DFT results

HSE06 on r2SCAN geometries run on amorphous InGaZnO4 of low density (5.24 g/cm³), O atom (of a hydroxyl; neighbours Ga at 1.89 Å (which has 4 O), Zn at 1.97 Å (4 O); H at 0.966 Å; 0.97 Å from the defect) at an O vacancy holding two H (charge +2; as one H on metal and a hydroxyl; the missing O was bonded to 2 Ga and 1 Zn; nearest metals Ga at 1.7 Å, Ga at 1.9 Å, In at 4.0 Å, Ga at 4.0 Å and Zn at 4.2 Å) (remark: such values missed their lab check; a learned potential made the glass) finished: C_Q(¹⁷O) = 7.81 MHz, asymmetry ηQ of the quadrupole coupling tensor = 0.74